| crystal | space group | system | method | remark | result |
|---|---|---|---|---|---|
| FeIrPtGa | F4̄3m, No. 216 | - | HSE12s | - | DOS within ~0.2 eV of E_F 0.601 states/eV per atom; electron spin polarization in an energy window around E_F -53.82 %; max. atomic spin moment m_s 3.827 Bohr magnetons |
| ordered NaTa₀.₅Nb₀.₅O₃ | Imm2, No. 44 | - | DFT-PBEsol | - | electron effective mass m* 0.43 m_0 |
| RhAl3 | P63/mmc | - | SevenNet-l3i5 (machine-learned potential) | - | elastic modulus C44 10.58 GPa; Poisson's ratio ν_H in the Hill approximation 0.433; polycrystalline longitudinal elastic wave velocity v_l 5.646 km s⁻¹; v_t (polycrystal) 1.942 km s⁻¹; Debye temperature from elastic constants 263.9 K |
| C₂₄H₂₀O₄ | P2₁/c, No. 14 | pressurized to 4 GPa | r2SCAN+D3(BJ) | - | lowest ω_opt(Γ) (< 0 if imaginary) 29.55 cm-1 |
| Ca₂Ag | Pnma, No. 62 | - | r2SCAN-L | doubtful: it includes the strain energy of another functional's geometry | enthalpy of formation -0.19 eV/atom |
| C8H6N2O2Se4 | P-1 | at 1.5 GPa | DFT-r2SCAN | - | harmonic average of the effective mass of holes over crystal directions 0.337 m_0 |
| Co₂Pt₅Ni₅ | C2/m, No. 12 | - | DFT-r2SCAN | - | atomic volume 12.8 Å3/atom |
| Y2Pt4In3 | P-3m1 | - | AM05 | - | DOS within ~0.2 eV of E_F 0.474 states/eV per atom |
| MgMnCl₄ | P2/m, No. 10 | - | rev-vdW-DF2 | - | shear modulus (VRH average) 12.97 GPa; Hill Young's modulus E_H 33.01 GPa; max. atomic spin moment m_s 4.424 Bohr magnetons; Poisson's ratio ν_H in the Hill approximation 0.272 |
| Co₄AgAl₅ | P4/mmm, No. 123 | - | optB88-vdW | doubtful | DOS within ~0.2 eV of E_F 0.507 states/eV per atom |
| AlTeF | P1̄, No. 2 | - | rev-vdW-DF2 | - | atomic volume 22.8 Å3/atom |
| VPt₂S₆ | R3̄, No. 148 | ferromagnetic | rVV10 | - | enthalpy of formation -0.56 eV/atom |
| C6H6N4O2 | P-1 | -2% biaxial strain in the (100) plane | HISS | doubtful | harmonic average of the effective mass of holes over crystal directions 4.574 m_0 |
| BaPb2Ag3O6 | C2/m | - | optB88-vdW | - | theoretical bandgap 0.00 eV |
| Ni₂Cu₃ | P3̄m1, No. 164 | - | DFT-PBEsol | - | DOS within ~0.2 eV of E_F 1.215 states/eV per atom |
| Sc₄AgCu₂Zn | R3̄m, No. 166 | - | DFT-PBEsol | - | atomic volume 17.6 Å3/atom |
| AlCrRh4Ga2 | P4/mmm | at 9 GPa | DFT-r2SCAN | - | atomic volume 13.0 Å3/atom |
| CrCo₇ | P4/mmm, No. 123 | (001) in-plane biaxial strain of +3%, no out-of-plane cell relaxation | DFT-r2SCAN | - | DOS within ~0.2 eV of E_F 0.843 states/eV per atom; electron spin polarization in an energy window around E_F -0.03 %; max. atomic spin moment m_s 2.871 Bohr magnetons |
| SiBr₄ | C2/c, No. 15 | pressurized to 8 GPa | HSE12s | - | theoretical smallest direct gap 5.453 eV |
| SrAu₂GaAl | I4̄m2, No. 119 | - | DFT-r2SCAN | - | DOS within ~0.2 eV of E_F 0.459 states/eV per atom |
| Au₂ZnSiS₄ | Pc, No. 7 | - | SCAN | - | electron effective mass m* 0.71 m_0 |
| Li₇TaO₆ | R3, No. 146 | -0.5% (101̄0) biaxial strain | DFT-PBEsol | - | atomic volume 9.1 Å3/atom |
| Pt₅Au | Cmmm, No. 65 | - | DFT-PBEsol | - | DOS within ~0.2 eV of E_F 1.411 states/eV per atom |
| Co₃Ni₅ | I4̄m2, No. 119 | - | DFT-HSE06 | - | DOS within ~0.2 eV of E_F 0.224 states/eV per atom; electron spin polarization in an energy window around E_F -11.67 %; max. atomic spin moment m_s 2.247 Bohr magnetons |